The (001) facet of Ti$_{4}$V$_{2}$Ga$_{2}$Ge$_{4}$C$_{3}$ (C2, no. 5) was studied in r2SCAN meta-GGA, where its E$_{vac}$ − E$_{F}$ equals 4.80 eV. Within r2SCAN meta-GGA, the (001) facet of Hf$_{5}$BN$_{4}$ (I4/m, no. 87) is found to have a surface formation energy of 1.75 J m-2. Within r2SCAN meta-GGA, Cs$_{2}$Na$_{2}$SnSi$_{11}$As$_{10}$P$_{2}$ (P1, no. 1) is found to have a formation energy from the elements of -0.27 eV atom⁻¹. Within r2SCAN meta-GGA, Ti7Ta5Pd16 (P4/mmm) is found to have a mass per unit volume of 11.12 g/cc, an energy relative to competing phases of 3 meV/atom, a crystal binding energy relative to isolated atoms of 5.48 eV atom⁻¹ and a DOS at the Fermi level of 0.70 per eV per atom. Within r2SCAN+rVV10, Co$_{3}$CuGa$_{4}$ (Im-3m, no. 229) is found to have a shear modulus of 74 GPa and a Young's modulus (Y) of 194 GPa. Within HSE06 hybrid DFT, Ag2MnSiSe4 (Pmn21) is found to have a calculated band gap of 2.01 eV. Fe2VGa (Fm-3m) was studied in r2SCAN+rVV10, where its formation energy from the elements equals -0.18 eV atom⁻¹. MgRuAl$_{2}$ (P4/mmm, no. 123) was studied in r2SCAN meta-GGA, where its total magnetic moment per atom equals 0.00 μB per atom.